Computed values

| crystal | space group | case | functional | result |
|---|---|---|---|---|
| Be1 Mg1 P4 Sn2 | I$\bar{4}$ | Bi$_{\mathrm{Sn}}$ | the study of a defect (r2SCAN, against HSE06's band edges) | defect formation energy at mid-gap under the most favorable growth conditions 1.47 eV; defect formation energy E$_{f}$ (most stable site, E$_{F}$ at mid-gap, growth conditions favoring the defect) 1.47 eV |
| B2 Hf1 O6 Sr1 | R$\bar{3}$ | - | r²SCAN | crystal density 5.25 g/cm3; E$_{compound}$ − E$_{competing}$ phases -14 meV atom⁻¹; atomization energy per atom 6.96 eV/atom |
| Cu2 Ge1 S1 Te3 Zn1 | Cm | - | HSE06+D3 | theoretical minimum direct band gap 0.85 eV; theoretical band gap in the presence of spin-orbit coupling 0.53 eV; crystal density 5.92 g/cm3; E$_{compound}$ − E$_{competing}$ phases 41 meV atom⁻¹ |
| chalcopyrite CdSnP2 | I-42d | - | HSE | HSE06 hole complexity factor 1.0; HSE06 hole effective mass along the lightest direction 0.34 mₑ; maximum effective mass of holes over all directions with the HSE06 hybrid functional 0.52 mₑ; HSE06 minimum direct VB1–VB2 splitting near the VBM 0.06 eV; assured hole Fermi surface complexity factor (HSE06) 1.0; assured DOS mass m$_{d}$* for holes from HSE06 0.44 mₑ |
| Ag2 K2 Se4 Zr1 | C222 | - | r2SCAN+rVV10 | bulk modulus K 27 GPa |
| K4ZrSe4 | P42/nmc | - | r2SCAN+rVV10 | enthalpy of formation -1.5 eV/atom |
| Li6 Mn9 O20 | P$\bar{1}$ | - | r2SCAN+U | crystal density 4.16 g/cm3; E$_{compound}$ − E$_{competing}$ phases 16 meV atom⁻¹ |
| Cd4 Te5 Zn1 | I$\bar{4}$ | - | r2SCAN+rVV10 | shear modulus μ 15 GPa; modulus of elasticity 41 GPa |
| Ni3 Si4 | Pnma | elements: metals | r²SCAN | minimum swap energy ΔE$_{swap}$ over pairs of unlike atoms 0.77 eV |
| Sr2SnO4 | Cmce | - | r²SCAN | high-frequency dielectric constant ε$_{∞}$ (r2SCAN) 3.64 |
| S1 Te1 Zn2 | I$\bar{4}$2d | - | r2SCAN+rVV10 | average volume per atom 23 Å3/atom |
| Ga1 Ge3 Lu2 Ni2 | Amm2 | - | r²SCAN | enthalpy of formation -0.7 eV/atom |
| N2 O11 Zr7 | P1 | Sn$_{\mathrm{Zr}}$ | the study of a defect in HSE06 (with r2SCAN's lattice and size correction) | HSE06 donor ionization energy 2.75 eV; HSE06 acceptor ionisation energy of the defect, measured from the top of the valence band 3.72 eV; HSE06 energy separation between the deepest defect level and the nearest band edge 1.82 eV |
| Al12Pb | I4/mmm | - | r²SCAN | magnetization M 0.0 Bohr magnetons per atom |
| CaZrGeO5 | P-1 | - | r²SCAN | depth of the electron polaron state below the conduction band minimum 2.48 eV; self-trapping energy of the electron polaron 0.39 eV; depth of the small electron polaron state localised on zirconium 0.00 eV |
| Nb2 O15 P4 | P2$_{1}$ | - | an optimally tuned hybrid (PBE-based) | tuned short-range Fock exchange fraction α 27.1 %; spread of the Wannier function used for tuning 1.11 Å² |